Calculated properties

We ran Stillinger-Weber (force field) on Cd2Hg2S3Se (P3m1) and found that its elastic constant C44 is 26.59 GPa, its Poisson's ratio (Hill average) is 0.293, its longitudinal speed of sound in a polycrystal is 3.959 km/s, its transverse speed of sound in a polycrystal is 2.142 km/s and its elastic Debye temperature is 241.2 K.
We ran DFT-LDA on BiSbSe$_2$Te (R3m) and found that its elastic constant C44 is 34.60 GPa.
When Ga$_3$SbAs$_2$ (P3m1) is calculated with GGA-PBE, the elastic constant C44 is 30.95 GPa.
We ran SevenNet-l3i5 (machine-learned potential) on Y$_2$ScInN$_4$ (I4/mmm) and found that its elastic constant C44 is 98.40 GPa.
We ran PET-OMat-S (machine-learned potential) on CaMnZn (P4/nmm) and found that its elastic constant C44 is 23.62 GPa, its Poisson's ratio (Hill average) is 0.269, its longitudinal speed of sound in a polycrystal is 3.781 km/s, its transverse speed of sound in a polycrystal is 2.126 km/s and its elastic Debye temperature is 253.1 K.
When MoCoNiSi6 (I4mm) is calculated with SevenNet-l3i5 (machine-learned potential), the elastic constant C44 is 71.88 GPa, the Poisson's ratio (Hill average) is 0.388, the longitudinal speed of sound in a polycrystal is 6.714 km/s, the transverse speed of sound in a polycrystal is 2.870 km/s and the elastic Debye temperature is 400.4 K.
We ran GGA-PBE on Ag (Fm-3m) and found that its elastic constant C44 is 41.60 GPa, its Poisson's ratio (Hill average) is 0.362, its longitudinal speed of sound in a polycrystal is 3.563 km/s, its transverse speed of sound in a polycrystal is 1.655 km/s and its elastic Debye temperature is 212.5 K. As measured, it has a C44 of 46 GPa (single crystal, 300 K), a Poisson's ratio of 0.38 (bulk), a longitudinal speed of sound of 3640 m/s (fcc, 293 K), a transverse speed of sound of 1.6 km/s (isotropic) and a Debye temperature of 226 K.
We ran GGA-PBE on W and found that its elastic constant C44 is 145.5 GPa, its Poisson's ratio (Hill average) is 0.289, its longitudinal speed of sound in a polycrystal is 5.161 km/s, its transverse speed of sound in a polycrystal is 2.812 km/s and its elastic Debye temperature is 369.7 K. When W (Im-3m) is measured, the C44 is 151.4 GPa (cubic, single crystal, 293 K), the Poisson's ratio is 0.28 (wire), the longitudinal speed of sound is 5220 m/s (298 K, annealed), the transverse speed of sound is 2890 m/s (298 K, annealed) and the Debye temperature is 400 K (calorimetric, low-temperature limit).
When HfV$_5$N$_6$ (P$\bar{6}$m2) is calculated with PET-OMat-S (machine-learned potential), the elastic constant C44 is 113.3 GPa, the Poisson's ratio (Hill average) is 0.284, the longitudinal speed of sound in a polycrystal is 8.093 km/s, the transverse speed of sound in a polycrystal is 4.442 km/s and the elastic Debye temperature is 706.2 K.
We ran SevenNet-0 (machine-learned potential) on Sr$_2$TiN$_2$Cl$_2$ (I4/mmm) and found that its elastic constant C44 is 21.67 GPa, its Poisson's ratio (Hill average) is 0.229, its longitudinal speed of sound in a polycrystal is 4.817 km/s, its transverse speed of sound in a polycrystal is 2.857 km/s and its elastic Debye temperature is 356.4 K.
We ran GFN1-xTB (tight binding) on CuPt-ordered GaP$_{0.5}$As$_{0.5}$ (R3m) and found that its elastic constant C44 is 30.59 GPa, its Poisson's ratio (Hill average) is 0.271, its Vickers hardness (empirical estimate) is 5.147 GPa, its longitudinal speed of sound in a polycrystal is 4.966 km/s, its transverse speed of sound in a polycrystal is 2.784 km/s and its elastic Debye temperature is 323.6 K.
We ran PET-MAD-S 1.6 (machine-learned potential) on YH$_2$F (P4/mmm) and found that its elastic constant C44 is 7.75 GPa.